Calculated properties

DFT-r2SCAN gives Al2Ga2N3As (space group P3m1) an enthalpy of formation of -0.66 eV/atom. DFT-PBEsol gives trigonal CoAu5Ga2Bi2 (space group No. 156) an enthalpy of formation of 0.04 eV/atom. DFT-PBEsol gives Fe8GaC4 (space group I4/m) an enthalpy of formation of 0.01 eV/atom. PET-MAD-S 1.6 (machine-learned potential) predicts that trigonal Cd5ZnSe3Te3 (space group No. 156) has an enthalpy of formation of -0.66 eV/atom. RPA@r2SCAN predicts that rhombohedral PdCu2Zn2 (space group No. 166) has an enthalpy of formation of -0.27 eV/atom. rev-vdW-DF2 predicts that trigonal GeAs4S7 (space group No. 164) has an enthalpy of formation of -0.21 eV/atom. DFT-PBEsol predicts that monoclinic NbIr (space group No. 10) has an enthalpy of formation of -0.53 eV/atom. DFT-PBEsol gives monoclinic K4In4Po3Te (space group No. 8) an enthalpy of formation of -0.55 eV/atom. rVV10 gives monoclinic TaPtS4 (space group No. 10) an enthalpy of formation of -0.70 eV/atom. RPA@r2SCAN gives trigonal Ti2C (space group No. 164) an enthalpy of formation of -0.64 eV/atom. optPBE-vdW gives hexagonal HfWSi (space group No. 189) an enthalpy of formation of -0.46 eV/atom. RPA@r2SCAN predicts that orthorhombic RhNiAgIr3 (space group No. 38) has an enthalpy of formation of 0.38 eV/atom.